DFT results

Crystal	Symmetry	System	Functional	Result	measured
orthorhombic potassium indium selenide K5InSe4	Pbca, no. 61	(210) facet	r2SCAN+rVV10	γ_surf 0.26 J/m^2	-
Sc2TeSe2	Immm	-	r2SCAN's bands fitted to HSE06's (with spin-orbit coupling)	band gap used in the calculation (HSE06 with spin-orbit coupling) 0.89 eV	-
rhombohedral silver scandium selenide AgScSe2	R3m, no. 160	element: Ag	r2SCAN+rVV10	minimum r2SCAN+vdW frequency of the Γ-point optical and cell-doubling zone-boundary phonons 14 1/cm	-
RbNaMo2O4	R-3m	-	r2SCAN+U	maximum local magnetic moment 1.78 μ_B; saturation magnetization 0.00 T; E(lowest non-FM order) − E(FM) -68 meV per magnetic atom	-
tetragonal cesium zinc titanium oxide Cs2ZnTiO4	I-4, no. 82	-	r2SCAN meta-GGA	D_calc 4.89 g/cc; decomposition energy (negative if stable) 5 meV atom⁻¹; cohesive energy 4.73 eV atom⁻¹	-
Ge4Te3S	C2/m	-	HSE06 hybrid DFT	calculated E_gap 0.00 eV	-
tetragonal magnesium zinc sulfide MgZnS2	I-42d, no. 122	temperature: 300	Boltzmann equation in r2SCAN	orientation-averaged phonon thermal conductivity at 300 K from r²SCAN Boltzmann transport calculations 14.74 W/m·K; κ_lat along the lowest-conductivity axis (T = 300 K, r²SCAN) 14.4 W/m·K; κL,max/κL,min at 300 K (r2SCAN, BTE) 1.07; r2SCAN Boltzmann-equation mean phonon linewidth relative to frequency at 300 K 1.02 %; wave-like tunneling fraction of the lattice thermal conductivity at 300 K from the Boltzmann transport equation with r2SCAN 1.35 %	-
orthorhombic potassium palladium phosphide K2PdP2	Cmcm, no. 63	(041) facet	r2SCAN+rVV10	γ_surf 0.41 J/m^2	-
tetragonal BaLiSbSr4Te4	P4/nmm, no. 129	temperature: 300	Boltzmann equation in PET-MAD, on a structure that the potential relaxed and DFT didn't	κC/(κP + κC) at 300 K (phonon BTE, ML potential) 5.21 %; 4ph share of the total scattering rate of heat-carrying phonons at 300 K (phonon BTE with an ML potential) 13.8 %; MLIP-BTE mean free path Λ50 at 50% thermal conductivity accumulation at 300 K 20.6 nm; κ_lat (a axis, 300 K, MLIP-BTE) 5.03 W/m·K; phononic thermal conductivity κph parallel to the crystallographic b axis at 300 K from the BTE with a machine learning potential (MLP) 5.03 W/m·K; MLIP-based BTE lattice thermal conductivity along c at 300 K 2.73 W/m·K	-
ramsdellite TiO2	Pnma	-	B3LYP, of the electrons alone, at long wavelengths	optical anisotropy Δn 0.388; refractive index n 2.272	TiO2 (phase not stated): refractive index = 2.71 (polymorph); TiO2 (rutile, P42/mnm): size of the birefringence = 0.287 (visible)
monoclinic scandium hafnium tantalum nitride Sc8Hf3TaN12	C2, no. 5	(101) facet	r2SCAN meta-GGA	γ_surf 1.52 J/m^2	-
triclinic mercury zinc beryllium selenide HgZn3BeSe5	P1, no. 1	-	r2SCAN meta-GGA	electronic contribution to the dielectric constant from r2SCAN 6.92	-
monoclinic barium ruthenium oxide BaRuO4	P21/c, no. 14	-	HSE06, on the structure from r2SCAN	high-frequency dielectric constant 3.49	-
orthorhombic lutetium selenide LuSe2	Pnma, no. 62	-	vdW-DF-cx	D_calc 6.85 g/cc; decomposition energy (negative if stable) 193 meV atom⁻¹	-
monoclinic tungsten molybdenum telluride WMoTe4	Cm, no. 8	-	HSE06 hybrid DFT	calculated smallest direct band-gap energy Eg,dir 1.42 eV	-
rhombohedral Ag6Ge3P12Sn7	R3, no. 146	-	r2SCAN meta-GGA	D_calc 5.55 g/cc; decomposition energy (negative if stable) 13 meV atom⁻¹; cohesive energy 3.35 eV atom⁻¹	-
Cs2Rh2AlAs2Te2	P-4m2	-	r2SCAN meta-GGA	D_calc 5.69 g/cc; decomposition energy (negative if stable) 125 meV atom⁻¹; cohesive energy 3.71 eV atom⁻¹; electronic density of states at the Fermi level N(EF) 0.23 per eV per atom	-
orthorhombic tungsten rhenium carbide WRe8C	Pmn21, no. 31	-	r2SCAN meta-GGA	calculated E_gap 0.00 eV	-
orthorhombic dirubidium peroxide	Immm, no. 71	-	r2SCAN meta-GGA	bulk elastic modulus 30 GPa	-
triclinic Ba9C6N20O15Si12	P1, no. 1	-	PBE0	ΔHf -1.78 eV atom⁻¹	-
orthorhombic hafnium zirconium nitride Hf2ZrN4	Cmcm, no. 63	-	AMSET without the carriers' screening of phonons (r2SCAN's bands fitted to HSE06's, with spin-orbit coupling)	relative contribution of polar optical phonons to electron scattering in the pure crystal at 300 K 95 %; ratio of the maximum n-type power factor along the best axis to the worst-axis power factor at the same carrier concentration (AMSET, 300 K) 2.1; AMSET power factor at 300 K and optimal electron doping along the most favourable axis 9.9 μW/(cm K²); electrical conductivity at an electron concentration of 10¹⁹ cm⁻³ and 300 K (AMSET) 171 S/cm; μe (n = 10¹⁹ cm⁻³, 300 K, AMSET) 107 cm²/Vs	-
rhombohedral intermetallic Li2MgGa	R-3m, no. 166	-	r2SCAN meta-GGA	ratio of the two largest principal plasma energies (smaller/larger) 0.99; α_sol (flat surface) 38 %; daylight transmittance at a film thickness of 10 nm 26 %; localized surface plasmon resonance quality factor −ε1/ε2 at 633 nm 0.09; reflectance (633 nm) 46 %; variation of reflectance R with polarisation at 633 nm 31 points	-
cubic intermetallic Re3Ni	Pm-3m, no. 221	(221) facet, without spin polarization	DFT (PBEsol)	γ_surf 3.24 J/m^2	-
B2 HfOs	-	spin-orbit: if heavy	the bands' velocities (r2SCAN, with PBEsol's spin-orbit correction)	r2SCAN plasma frequency 3.71 eV	-